At the HSE06 level, V_N+Cl near the SiO$_2$-on-Si$_3$N$_4$ interface (z = 1.1 Å into amorphous SiO$_2$, with z = 0 at interface 1) (remark: one site in one model; shallow levels aren't counted) shows a defect charge state with the Fermi level at the conduction band edge of amorphous Si$_3$N$_4$ of 0.00 e.